DFT results

Task: estimate the optB88-vdW result for the rhombohedral WCo(11-20) surface in R-3m, rhombohedral (film thickness 8.0 Å).
Answer: magnetic moment 0.32 Bohr magnetons per atom

Q: What does DFT (r2SCAN) give for a (110)-cut slab of LaO (lanthanum monoxide) (~10 Å thick, outermost La replaced by Er)?
A: The magnetic moment is 0.34 Bohr magnetons per atom.